Calculated properties

| Formula | Space group | Method | ρ_a(300 K) [μΩ cm] | ρ (I ∥ b) at room temperature [μΩ cm] | ρ_c(300 K) [μΩ cm] |
|---|---|---|---|---|---|
| orthorhombic Y₂ScRuGa₃Ge₂ | Amm2 | DFT (r2SCAN) | 48 | 110 | 84 |